First-principles data

With r²SCAN, we obtain for the Br6MnRbV (11-20) surface (P312) (6.7 Å slab) an average nearest-neighbor distance of 2.549 angstrom, a separation of the film's two opposite outermost atomic planes of 6.144 angstrom and a separation of the closest pair of atoms of 2.368 angstrom.
Calculations on the ordered Cd0.5Hg0.5S (11-20) surface (P3m1) (6.2 Å slab) with HSE yield an EA of 3.9 eV.
Calculations on a thin film exposing the (110) face of CaIn4Zn (ca. 13 Å thick, in the ordered crystal's own setting, outermost Ca sites occupied by Mg) with DFT-LDA yield a work function φ of 4.0 eV.
Calculations on CoRuV6 (Pm-3) with r2SCAN+rVV10 yield a near-Fermi-level density of states (DOS, window half-width ≈ 0.4 eV) of 0.828 states/eV per atom.
Calculations on the AgCu6 (110) surface (Immm) (8.4 Å slab) with DFT-LDA yield a work function φ of 5.1 eV.
Calculations on a neutral indium-on-copper antisite (site 3 of 3) in Cu9In2Mg (C2/m) (36-atom host supercell) with HSEsol yield a near-Fermi-level density of states (DOS, window half-width ≈ 0.4 eV) of 0.295 states/eV per atom.
With WC, we obtain for chromium at the nickel position in Ba3NiO4 (R-3c) (on 1 of 4 sublattice sites) a calculated maximum gap around the Fermi energy of 0.568 eV and a calculated gap between the highest occupied and lowest unoccupied levels of 0.018 eV.
With r²SCAN, we obtain for Al2As7Ga2In3 (P1) an a-axis lattice constant of 4.135 angstrom, a b of 9.275 angstrom and a unit cell dimension c of 10.15 angstrom.